Simulation summary

HSE06 hybrid DFT run on wurtzite GaN, Fᵢ, charge 0, spin 1/2, about Cs symmetry, nucleus: Ga with 4 N at 1.93 to 1.95 Å, 4.1 Å from the atom with the most spin, mean of 2 alike (remark: this charge is never the stable one; the isotropic part lacks core polarization) finished: ⁶⁹Ga A-tensor eigenvalue of least magnitude = 0.19 MHz, middle principal value of A(⁶⁹Ga) by magnitude = -4.71 MHz, principal value of A(⁶⁹Ga) with the greatest magnitude = -5.15 MHz